Computed values

Crystal & Symmetry & Case & Method & Remark & Result & measured \\
\hline
FeOCl-type TiNBr & - & - & r2SCAN+rVV10 and r2SCAN & - & frequency of the strongest IR mode 407 1/cm; integrated IR intensity (strongest peak) 3469 km/mol; ΣI_IR 7039 km/mol; highest polar LO phonon frequency 735 1/cm & - \\
NaCrSeS & R3m & at 300 K & r2SCAN meta-GGA & - & cubic anharmonic force as a percentage of the harmonic force at classical thermal displacements 18; four-phonon scattering as a percentage of all scattering of heat-carrying phonons 10; percentage contribution of tunneling to thermal conductivity 1 & - \\
orthorhombic Ca$_{3}$Sn$_{2}$O$_{7}$ & Cmc2$_{1}$, No. 36 & - & HSE06 hybrid DFT & - & clamped-ion dielectric permittivity ε(∞) 3.57; n 1.89; birefringence magnitude 0.015; sub-bandgap reflectance 0.095; electronic polarisability 17.2 Å³ per formula unit & - \\
NiTi2O2(PO4)2 & P21/c & at 600 K & r2SCAN+U & - & wavenumber below which vibrational modes carry 50% of the heat current 76 1/cm; wavenumber below which vibrational modes carry 90% of the heat current 331 1/cm & - \\
β-ZrSi & Cmcm & - & r2SCAN meta-GGA & - & resistivity ρ$_{a}$ at T = 300 K 15 μΩ cm; electrical resistivity along the b axis at 300 K 14 μΩ cm; electrical resistivity along the c axis at 300 K 11 μΩ cm & ZrSi (B27, Pnma): resistivity 49.4 μΩ cm; ZrSi (phase not stated): resistivity 49 μΩ cm (298 K) \\
orthorhombic CaAl$_{2}$S$_{4}$ & Fddd, No. 70 & - & r2SCAN meta-GGA & - & average vibrational frequency of the calcium atoms 138 1/cm; average vibrational frequency of the aluminum atoms 335 1/cm; average vibrational frequency of the sulfur atoms 250 1/cm & - \\
orthorhombic CuInZrS$_{3}$ & Cmcm, No. 63 & - & r2SCAN + spin-orbit coupling & The undoped crystal's own electrons and holes change the coefficient by 10 μV/K or more up to 10¹⁸ per cm³ at 600 K and up to 10¹⁹ at 900 K, and the second set's often at heavier doping and lower temperature too. Those values hang on the gap, and on giving electrons and holes the same relaxation time. r2SCAN usually makes a gap too narrow. HSE06 gives these bands a gap of 1.14 eV & intrinsic electrical conductivity divided by the relaxation time at 600 K 0.0098 ×10¹⁸ per Ω m s; intrinsic electrical conductivity divided by the relaxation time at 900 K 0.17 ×10¹⁸ per Ω m s & - \\
GaCr3TiSe8 & R3m & - & r2SCAN meta-GGA & - & mean on-site interatomic force constant (IFC) for Ga 139 N/m; mean on-site interatomic force constant (IFC) for Cr 164 N/m; mean on-site interatomic force constant (IFC) for Ti 180 N/m; mean on-site interatomic force constant (IFC) for Se 131 N/m & - \\
tetragonal In$_{2}$SiTe & I-42d, No. 122 & p-type conduction & r2SCAN + spin-orbit coupling & The undoped crystal's own electrons and holes change the coefficient by 10 μV/K or more up to 10¹⁸ per cm³ at 900 K, and the second set's often at heavier doping and lower temperature too. Those values hang on the gap, and on giving electrons and holes the same relaxation time. r2SCAN usually makes a gap too narrow. HSE06 gives these bands a gap of 0.98 eV & maximum S²σ/τ at 300 K for abs(S) ≥ 100 μV/K 6.5 ×10¹⁰ W/(m K² s); maximum S²σ/τ at 600 K for abs(S) ≥ 100 μV/K 24 ×10¹⁰ W/(m K² s) & - \\
rhombohedral Zn$_{3}$InGaO$_{6}$ & R3m, No. 160 & at a temperature of 600 K & r2SCAN meta-GGA & - & median mean free path of heat carriers 49 nm; median group velocity v$_{g}$ of the heat carriers 2.8 km s⁻¹; median lifetime of heat-carrying phonons 15 ps & - \\
chalcopyrite ZnSiAs$_{2}$ & I-42d, No. 122 & - & r2SCAN meta-GGA & - & maximum longitudinal piezoelectric stress coefficient 0.11 C/m2; longitudinal d$_{max}$ 0.9 pC/N; maximum shear piezoelectric response d$_{shear}$ 2.6 pC/N; magnitude of the hydrostatic piezoelectric strain constant 0.0 pC/N; effective g$_{33}$ along the optimum direction 7.6 mV m/N; (k_t²)_max 0.1 % & - \\
double perovskite Ba$_{2}$InTaO$_{6}$ & - & conduction-band electrons & HSE06 + spin-orbit coupling & - & peak thermoelectric power factor per relaxation time at 300 K 26 ×10¹⁰ W/(m K² s); peak thermoelectric power factor per relaxation time at 600 K 41 ×10¹⁰ W/(m K² s); peak thermoelectric power factor per relaxation time at 900 K 45 ×10¹⁰ W/(m K² s) & - \\
monoclinic SrAgBiS$_{3}$ & P2$_{1}$/m, No. 11 & - & r2SCAN and r2SCAN+rVV10 & - & clamped-ion dielectric permittivity ε(∞) 7.45; ε$_{0}$ − ε$_{∞}$ 30.0; n 2.73; birefringence magnitude 0.365; sub-bandgap reflectance 0.215; electronic polarisability 23.8 Å³ per formula unit & - \\
tetragonal ordered AgGa$_{0.5}$Al$_{0.5}$Se$_{2}$ & I-4, No. 82 & - & r2SCAN meta-GGA & - & powder SHG coefficient 22.2 pm/V; largest nonlinear optical coefficient d with fundamental and second harmonic polarised in the same direction 30.3 pm/V; Miller's delta 0.110 pm/V & - \\
B2 IrGa & - & - & r2SCAN meta-GGA & - & frequency-pressure slope of the highest phonon mode 2.2 cm-1/GPa; mode Grüneisen parameter of the highest-frequency phonon 3.04; lowest mode gamma of vibrations at 50 cm-1 or higher 3.04; elastic bulk modulus 244 GPa & - \\
orthorhombic TeF$_{4}$ & P2$_{1}$2$_{1}$2$_{1}$, No. 19 & conduction-band electrons & r2SCAN + spin-orbit coupling & - & 900 K Seebeck coefficient when doped to 1e+18 carriers per cubic centimeter -764 uV/K; 900 K Seebeck coefficient when doped to 1e+19 carriers per cubic centimeter -565 uV/K; 900 K Seebeck coefficient when doped to 1e+20 carriers per cubic centimeter -368 uV/K; 900 K Seebeck coefficient when doped to 1e+21 carriers per cubic centimeter -173 uV/K & - \\